| Compound | Symmetry | System | Functional | Remark | Incompressibility [GPa] |
|---|---|---|---|---|---|
| tetragonal Sr2Ti2P2OF2 | I4/mmm | - | PBEsol | - | 88 |
| orthorhombic Sc6Ru3Ir2 | Immm | - | r²SCAN | - | 134 |
| tetragonal TaMoO5 | P4/nmm | - | MACE-MPA-0 (machine-learned potential) | - | 93 |
| triclinic Th2NAsO | P1 | - | MACE-MPA-0+D3(BJ) (machine-learned potential) | - | 124 |
| tetragonal RbKTiCl6 | I-4 | - | PBEsol | - | 14 |
| monoclinic Zr7TiSi8 | Cm | - | PET-OMAD-S (machine-learned potential) | - | 136 |
| BaCrPO6 | P312 | - | r²SCAN | - | 126 |
| hexagonal TiCo3B2 | P6/mmm | - | PET-OMat-S (machine-learned potential) | - | 251 |
| NaSnH | P21/m | - | PBEsol | - | 21 |
| monoclinic Hf5Ir | C2/m | at the lattice parameters of Ta5Ir | PBEsol | - | 223 |
| trigonal Ti2SiWC4 | P3m1 | - | MACE-MPA-0 (machine-learned potential) | - | 179 |
| tetragonal Bi3O4I | P4/mmm | - | vdW-DF3-opt2 | - | 66 |
| monoclinic CdPbHg4Se2Te4 | C2 | - | MACE-MPA-0+D3(BJ) (machine-learned potential) | doubtful: it relaxed to a cell whose proportions differ from the given one's by over 8% | 22 |
| trigonal Ti2CoPt2Si4 | P-3m1 | - | PBEsol | - | 172 |
| La3Al15Si5O37 | Cc | - | PBEsol | doubtful: the cell isn't fully relaxed | 107 |
| CrNbCN | P4/mmm | - | SevenNet-l3i5 (machine-learned potential) | - | 261 |